compound & symmetry & functional & result \\
\hline
tetragonal TaNb6 & No. 139 & DFT (r2SCAN) & unscreened intraband plasma energy 8.37 eV; minimum principal-axis bare plasma energy ħω_p,min 8.07 eV; lowest plasmon energy 10.99 eV; −ε1/ε2 at 633 nm 0.12; solar energy absorption of an opaque layer 31 %; daylight transmission at 10 nm thickness 24 % \\
tetragonal Zr3Zn2In & No. 123 & DFT (r2SCAN) & unscreened intraband plasma energy 3.43 eV; minimum principal-axis bare plasma energy ħω_p,min 2.83 eV; lowest plasmon energy 14.59 eV; solar energy absorption of an opaque layer 44 %; daylight transmission at 10 nm thickness 27 %; width of the photon-energy range with hyperbolic dispersion 0.00 eV \\
tetragonal Sr2Pd3Ga4Sn & No. 115 & DFT (r2SCAN) & unscreened intraband plasma energy 4.59 eV; minimum principal-axis bare plasma energy ħω_p,min 2.36 eV; lowest plasmon energy 12.37 eV; −ε1/ε2 at 633 nm 0.47; solar energy absorption of an opaque layer 34 %; daylight transmission at 10 nm thickness 30 % \\
monoclinic Y4PSeS2 & No. 10 & DFT (r2SCAN) & unscreened intraband plasma energy 4.65 eV; minimum principal-axis bare plasma energy ħω_p,min 3.91 eV; lowest plasmon energy 2.34 eV; width of the transparency window above the plasmon 0.00 eV; −ε1/ε2 at 633 nm 1.5; solar energy absorption of an opaque layer 40 % \\
rock-salt YP & - & DFT (r2SCAN) & unscreened intraband plasma energy 1.71 eV; lowest plasmon energy 10.98 eV; solar energy absorption of an opaque layer 63 %; daylight transmission at 10 nm thickness 42 %; mean ε2 over 800–2500 nm (interband only, no Drude term) 6.2 \\
YIrSn & P-62m & DFT (r2SCAN) & unscreened intraband plasma energy 3.43 eV; minimum principal-axis bare plasma energy ħω_p,min 2.84 eV; lowest plasmon energy 14.99 eV; solar energy absorption of an opaque layer 50 %; daylight transmission at 10 nm thickness 28 %; width of the photon-energy range with hyperbolic dispersion 0.00 eV \\
Pt5AgP & P4/mmm & DFT (r2SCAN) & unscreened intraband plasma energy 5.49 eV; minimum principal-axis bare plasma energy ħω_p,min 5.36 eV; −ε1/ε2 at 633 nm 0.45; solar energy absorption of an opaque layer 34 %; daylight transmission at 10 nm thickness 21 %; mean ε2 over 800–2500 nm (interband only, no Drude term) 39 \\
orthorhombic La6Zn5In & No. 65 & DFT (r2SCAN) & unscreened intraband plasma energy 3.30 eV; minimum principal-axis bare plasma energy ħω_p,min 3.21 eV; lowest plasmon energy 11.69 eV; −ε1/ε2 at 633 nm 0.19; solar energy absorption of an opaque layer 38 %; daylight transmission at 10 nm thickness 21 % \\